Computed values

Within PBEsol ΔSCF on r2SCAN+rVV10 geometries, a surface Ge atom (bonded to O and 2 Ge, and to C of the adsorbate; 1.5 Å below the adsorbate-free surface's top heavy atom) beside reacted C2H4 (inserted into a surface Ge-Ge bond) on germanium (100) surface (2×1) whose dimers each carry one hydrogen atom and one OH group, with all the groups on the same side of the row (coverage 0.78 per nm²) (remark: a 3p hole stands in for the 3d one; other products may be lower) is found to have a BE(Ge 3d5/2) relative to E_vac of the surface prior to adsorption (single-line experimental calibration) of 34.46 eV and a Ge 3d5/2 binding energy shift relative to the substrate peak of 0.59 eV.